Within GGA-PBE, a 2D sheet of GaS (gallium(II) sulfide) is found to have an electron affinity of 3.94 eV.